dried amorphous SiO2 with 1.4 × 10¹⁴ free OH/cm² and strained, exposed surface Si, reaction SiHCl3 → SiCl3* + H*, 1.45 nm² periodic slab model by optB88-vdW//r2SCAN+rVV10 (remark: r2SCAN+rVV10 missed its lab check on barriers; one patch of a glass that a learned potential made; the slab has a lower form) → activation barrier (from the adsorbed state) 0.80 eV, transition-state energy (relative to the separated reactants) 0.07 eV